Computed values

NH2-functionalized α-cristobalite SiO2(101) (4.9 groups nm⁻²), bis(cyclopentadienyl)ruthenium adsorbed, cell footprint 1.63 nm² by r2SCAN+rVV10 (remark: the slab has a lower form; the surface is metastable, as it has a lower form) → d_min(C_molecule–H_surface) 2.48 Å, net Bader charge on the adsorbed molecule 0.02 e
β-Si3N4(0001) slab with coverages of 6.0 nm⁻² for Si-H and 6.0 nm⁻² for NH, bis(ethylcyclopentadienyl)ruthenium adsorbed, cell footprint 1.50 nm² by r2SCAN+rVV10 → d_min(C_molecule–H_surface) 2.45 Å, net Bader charge on the adsorbed molecule -0.01 e
native oxide of molybdenum, modeled as amorphous MoO3 with 4.1 OH per nm², tricarbonyl(trimethylenemethane)ruthenium adsorbed on a full inhibitor layer of pyridine (bound by pyridine → C5H4N* + H*; 2.0 per nm²), less one molecule per cell,, cell footprint 1.46 nm² by r2SCAN+rVV10 (remark: one patch of a glass that a learned potential made) → d_min(C_molecule–H_surface) 2.32 Å, height of the precursor's Ru relative to the undisturbed layer's topmost non-H atom 1.1 Å, net Bader charge on the adsorbed molecule 0.03 e